Calculated properties

## CH3C(CH)(CH3)NH2_ads on ruthenium (0001)
RPBE//rev-vdW-DF2 results
remark: the same calculation in rev-vdW-DF2 missed its lab check
E_form (ref. CH4(g), NH3(g), H2(g)): 3.79 eV